Calculations on Y2NiPdAs2 in Pmc21 with SevenNet-l3i5 (machine-learned potential) (remark: doubtful: the cell and its end members may not have kept one structure) yield a mixing energy relative to YPdAs and YNiAs in the Pnma structure of 18.23 meV per atom.